First-principles data

MACE-MPA-0 (machine-learned potential) gives intermetallic RuNi2Cu (space group P-6m2) (-0.75% uniaxial strain parallel to [1-100]) a strain energy of 0.476 meV/atom and a uniaxial normal stress (compression negative) of -1.687 GPa. DFT-LDA predicts that Mg5Se2Te3 (space group I-4m2) (+1.6% uniaxial strain parallel to [001]) has a strain energy of 0.576 meV/atom and a uniaxial normal stress (compression negative) of 0.381 GPa. DFT-LDA gives intermetallic ZrCuSn (space group P6_3mc) (+1.5% (0001) biaxial strain) a strain energy of 5.695 meV/atom and a ⟨σ∥⟩ (tension positive) of 3.549 GPa. optB88-vdW predicts that SnGeSe4 (space group C2/m) (-1.5% biaxial strain in the (100) plane) has a strain energy of 3.842 meV/atom and a ⟨σ∥⟩ (tension positive) of -1.676 GPa.